- KNb2O5 (space group I41/amd): PBEsol mean atomic volume 12.3 A^3/atom
- Sr3WO4F4 (space group P-43m): r²SCAN magnetic moment 0.00 Bohr magnetons per atom